Simulation summary

According to MS0, ordered Sr$_{0.25}$Ca$_{0.75}$RhSn (I4mm) (remark: doubtful: it includes the strain energy of another functional's geometry) has a mixing enthalpy with respect to P4/nmm SrRhSn and P4/nmm CaRhSn of 3.368 meV per atom.